Calculations on RbAgSnCl6 (No. 149) with TASK yield an electron band mass of 2.50 mₑ.